According to binary-encounter-Bethe (BEB) theory on Hartree-Fock orbitals with an ωB97M-V threshold, gaseous ZrCp(NH2)2 (name: diamido(cyclopentadienyl)zirconium) (remark: not checked against measurements; Hartree-Fock's electronic state may differ from DFT's) has an electron-impact ionization rate coefficient (Maxwellian electrons, kT = 2 eV) of 1.9e-15 m³/s, an electron-impact ionization rate coefficient (Maxwellian electrons, kT = 3 eV) of 9e-15 m³/s, an electron-impact ionization rate coefficient (Maxwellian electrons, kT = 5 eV) of 4e-14 m³/s and an electron-impact ionization rate coefficient (Maxwellian electrons, kT = 10 eV) of 1.7e-13 m³/s.
At the r2SCAN+rVV10 level, antipolar o-HfO₂ (Pbca) with 18.8% Lu cation substitution compensated by 4.69% vacancies on the O sublattice (zero stress, one Hf₂₆Lu₆O₆₁ special quasirandom structure (SQS)) shows a mean Bader charge of Lu of 2.22 e, a mean Bader charge of Hf of 2.72 e and a mean Bader charge of O of -1.38 e.